r2SCAN predicts that an ordered alloy with Te substituting for 1 of 16 Mo atoms in Mo (molybdenum) [Im$\bar{3}$m, #229] (uncharged Mo$_{15}$Te ordered cell, symmetry Pm-3m, pulled along [100] under uniaxial stress) has a dilatation at 1% applied strain in tension of 0.4 %, a dilatation at 2.5% applied strain in tension of 1.0 %, a dilatation at 5% applied strain in tension of 2.0 %, a dilatation at 7.5% applied strain in tension of 3.0 %, a dilatation at 10% applied strain in tension of 3.8 % and a dilatation at 12.5% applied strain in tension of 4.4 %.